First-principles data

PdPt3S8 (R-3m) | r2SCAN+rVV10 shifted to the HSE06 gap | static index of refraction (electronic only): 3.54 | electronic contribution to the dielectric constant: 12.5 | real part of the complex refractive index at 589 nm: 4.32 | birefringence Δn at long wavelengths: 0.599 | Δn at 589 nm: 1.227 | direct absorption onset at α = 1 μm⁻¹: 1.27 eV
Sr$_{6}$UO$_{8}$ (Fm$\bar{3}$m) | r2SCAN+U shifted to the HSE06 gap | static index of refraction (electronic only): 1.86 | electronic contribution to the dielectric constant: 3.45 | real part of the complex refractive index at 589 nm: 1.93 | direct absorption onset at α = 1 μm⁻¹: 2.31 eV | computed absorption edge offset above E$_{g}$: 0.39 eV | direct absorption onset at α = 10 μm⁻¹: 5.54 eV
trirhenium nonaiodide (ReI$_{3}$) (P2$_{1}$/m) | r2SCAN+rVV10 shifted to the HSE06 gap | static index of refraction (electronic only): 2.88 | electronic contribution to the dielectric constant: 8.28 | real part of the complex refractive index at 589 nm: 3.07 | birefringence Δn at long wavelengths: 0.201 | Δn at 589 nm: 0.581 | direct absorption onset at α = 1 μm⁻¹: 1.41 eV
indium trichloride (InCl$_{3}$) (R$\bar{3}$) | r2SCAN+rVV10 shifted to the HSE06 gap | static index of refraction (electronic only): 1.83 | electronic contribution to the dielectric constant: 3.34 | real part of the complex refractive index at 589 nm: 1.86 | birefringence Δn at long wavelengths: 0.021 | Δn at 589 nm: 0.023 | reciprocal dispersive power: 35